DFT results

LDA run on hexagonal TiRu7 (#187) finished: theoretical energy gap = 0.00 eV
HSE06 run on Sc2GaC (P63/mmc) finished: theoretical energy gap = 0.00 eV